r2SCAN+rVV10 run on trimethylsilylated amorphous SiO2 (2.1 OSi(CH3)3 nm⁻², 2.1 OH nm⁻²), etch step (*O)3Si(OH) + HF(g) + H2O(g) → (*O)3SiF + H2O(g) + H2O(g) (HF replacing OH, with H2O as the proton's relay), at the Si that starts bonded to O at 1.60, O at 1.61, O at 1.62 and O at 1.65 Å, whose 1.62 Å bond breaks, 1.45 nm² cell (remark: not checked against measurements; one patch of a glass that a learned potential made; one site of one small amorphous model) finished: pre-reaction coadsorption energy of the two molecules (negative values indicate binding) = -1.22 eV, ΔE_rxn with reactants and products at infinite separation = -0.11 eV, reaction energy from separated reactants to separated products at the most favorable site found = -0.20 eV, ΔE (separated reactants → adsorbed products) = -1.32 eV, energy change on desorption of both gaseous product molecules = 1.21 eV
HSE06-D3(BJ)//r2SCAN+rVV10 run on β-Si3N4(0001) with 6.0 NH2 and 6.0 NH per nm², etch step (*N)SiF3 + HF(g) + H2O(g) → *NH + H2O(g) + SiF4(g) (HF breaking the last Si-N back bond, with H2O as the proton's relay; once the site has reacted with 2 HF; the site also has a dative bond), 1.50 nm² cell (remark: not checked against measurements; a proton is already shared or passed in the adsorbed state; the reference surface relaxed to a lower form) finished: ΔE_co-ads of the two molecules prior to reaction (negative means binding) = -1.35 eV
RPBE//r2SCAN+rVV10 run on slab of Ge(110) whose top-layer atoms are each capped with one H, etch step (*Ge)(*GeH)2GeF + HF(g) + HF(g) → (*GeH)2GeF2 + *GeH + HF(g) (HF breaking the Ge-Ge back bond, with a second HF as the proton's relay), 1.36 nm² cell (remark: not checked against measurements) finished: pre-reaction coadsorption energy of the two molecules (negative values indicate binding) = -0.49 eV, ΔE_rxn with reactants and products at infinite separation = 0.17 eV, ΔE (separated reactants → adsorbed products) = -0.01 eV, energy required to desorb the volatile reaction product = 0.18 eV